Calculated properties

With GGA-PBEsol, we obtain for the band of the Si-O stretch of O bonded to Hf and Si (mixed with the bend of OH bonded to Si; 2 modes per cell) at the reacting site before the step O-H* + O-Hf(NEtMe)3* → (O)2Hf(NEtMe)2* + HNEtMe (earlier: Hf(NEtMe)4 binds at O-H and loses NEtMe as HNEtMe) on amorphous SiO2 with 4.1 OH per nm² (1.5 nm² cell) (remark: not checked against measurements; one small patch, and a learned potential made the glass; rough, from few k-points) an IR intensity per cell summed over both in-plane directions of 310 km/mol.